## Mg4HfZrPb2 (P4/mmm, no. 123)
LDA results
remark: doubtful: it includes the strain energy of another functional's geometry
alloy formation enthalpy from the P4/mmm parent compounds Mg2HfPb and Mg2ZrPb: -0.133 meV/atom